Simulation summary

According to PBEsol, YBiO3 (No. 156) (1/1 superlattice) has a static permittivity of 35.8.
At the PBEsol level, ordered KBr0.5Cl0.5 (No. 123) (3/3 superlattice) shows a static permittivity of 5.6.